{"formula": "V5TaC4", "sg": "#12", "case": "(100) face, film 18.4 angstroms in thickness", "xc": "PBEsol", "computed band gap [eV]": 0.00}